β-Si3N4, Re_Si, charge +2, spin 1/2, about Cs symmetry, nucleus: N with 2 Si at 1.79 Å and 1 Re at 1.87 Å, 1.87 Å from the atom with the most spin
functional: PBEsol on HSE06 geometries
isotropic part of the nitrogen-14 hyperfine tensor: 2.05 MHz
¹⁴N dipolar HFCC A_dip (A∥ = A_iso + 2A_dip): 8.18 MHz
CQ(¹⁴N): -1.38 MHz
site spin magnetisation (Voronoi-cell integration): 0.159 electrons